r2SCAN+rVV10 run on a-InZnSnOx (In:Zn:Sn = 36:36:28) (remark: a learned potential made the glass) finished: ⟨Z*⟩ of In = 3.26 e, ⟨Z*⟩ of O = -2.10 e, ⟨Z*⟩ of Sn = 3.97 e, ⟨Z*⟩ of Zn = 2.14 e
r2SCAN+rVV10 run on a-Al₀.₃₈B₀.₃₇Si₀.₂₅O₁.₆₃ (remark: a learned potential made the glass) finished: ⟨Z*⟩ of Al = 2.75 e, ⟨Z*⟩ of B = 2.19 e, ⟨Z*⟩ of O = -1.63 e, ⟨Z*⟩ of Si = 3.14 e
r2SCAN+rVV10 run on a-Hf₀.₆₃Ti₀.₂La₀.₁₇O₁.₉₂ (remark: a learned potential made the glass) finished: ⟨Z*⟩ of Hf = 4.98 e, ⟨Z*⟩ of La = 4.35 e, ⟨Z*⟩ of O = -2.51 e, ⟨Z*⟩ of Ti = 4.69 e
r2SCAN+rVV10 run on a-Si₀.₆₂P₀.₂Zn₀.₁₈O₁.₉₂ (remark: a learned potential made the glass) finished: ⟨Z*⟩ of O = -1.61 e, ⟨Z*⟩ of P = 3.45 e, ⟨Z*⟩ of Si = 3.29 e, ⟨Z*⟩ of Zn = 2.01 e
r2SCAN+rVV10 run on a-Al₀.₅₇Ca₀.₄₃O₁.₂₈ (remark: a learned potential made the glass) finished: ⟨Z*⟩ of Al = 2.52 e, ⟨Z*⟩ of Ca = 2.32 e, ⟨Z*⟩ of O = -1.89 e
r2SCAN+rVV10 run on a-Si₀.₆La₀.₂₄B₀.₁₆O₁.₈ (remark: a learned potential made the glass) finished: ⟨Z*⟩ of B = 2.23 e, ⟨Z*⟩ of La = 3.91 e, ⟨Z*⟩ of O = -1.80 e, ⟨Z*⟩ of Si = 3.25 e
r2SCAN+rVV10 run on a-Te₀.₅₁As₀.₂₆Si₀.₂₃ (remark: a learned potential made the glass) finished: ⟨Z*⟩ of As = 0.01 e, ⟨Z*⟩ of Si = 1.75 e, ⟨Z*⟩ of Te = -0.77 e
r2SCAN+rVV10 run on a-Ta₀.₈₅La₀.₁₅O₂.₃₅ (remark: a learned potential made the glass) finished: ⟨Z*⟩ of La = 4.52 e, ⟨Z*⟩ of O = -2.44 e, ⟨Z*⟩ of Ta = 5.94 e
r2SCAN+rVV10 run on a-Hf₀.₄₈La₀.₂₉Al₀.₂₃O₁.₇₄ (remark: a learned potential made the glass) finished: ⟨Z*⟩ of Al = 2.83 e, ⟨Z*⟩ of Hf = 4.71 e, ⟨Z*⟩ of La = 4.17 e, ⟨Z*⟩ of O = -2.37 e
r2SCAN+rVV10 run on a-Se₀.₆₇Te₀.₁₂Sb₀.₁₁Ge₀.₁ (remark: a learned potential made the glass) finished: ⟨Z*⟩ of Ge = 2.49 e, ⟨Z*⟩ of Sb = 2.92 e, ⟨Z*⟩ of Se = -1.08 e, ⟨Z*⟩ of Te = 1.10 e
r2SCAN+rVV10 run on a-Ge₀.₄₁Se₀.₃₄As₀.₂₅ (remark: a learned potential made the glass) finished: ⟨Z*⟩ of As = -0.38 e, ⟨Z*⟩ of Ge = 1.83 e, ⟨Z*⟩ of Se = -1.89 e
r2SCAN+rVV10 run on a-Ta₀.₆₈Al₀.₃₂O₂.₁₈ (remark: a learned potential made the glass) finished: ⟨Z*⟩ of Al = 3.18 e, ⟨Z*⟩ of O = -2.27 e, ⟨Z*⟩ of Ta = 5.80 e